DFT results

## clean (110) surface of tungsten, surface W atom (bonded to H and 10 W, and to C and Al of the adsorbate; 0.1 Å above the adsorbate-free surface's top heavy atom) beside reacted AlEt3 (split into C2H5Al (on W) and 2 × C2H5 (on W)), coverage 0.88 per nm²
PBEsol ΔSCF on r2SCAN+rVV10 geometries results
remark: its lab check passed, but had no case like this; other products may be lower
W 4f7/2 core-level binding energy (CLBE, Fermi-level reference, aligned to one measured peak): 31.35 eV
XPS chemical shift of W 4f7/2 from the substrate component: -0.04 eV